| crystal | system | theory | remark | ⁷¹Ga C_Q [MHz] |
|---|---|---|---|---|
| amorphous InGaZnO4 of low density (4.75 g/cm³) | Ga atom (bonded to 4 O; 3.12 Å from the defect) at an O vacancy holding one H (charge -1; as H on metal; the missing O was bonded to 2 In and 1 Ga; nearest metals Ga at 1.9 Å, In at 2.0 Å, In at 2.2 Å, Zn at 3.3 Å and Zn at 3.4 Å) | LAK on r2SCAN geometries | such values missed their lab check; a learned potential made the glass; the structure isn't a minimum in HSE06; metals trap two of the electrons, and in HSE06 such forms are almost never as stable as charge +1 | -12.6 |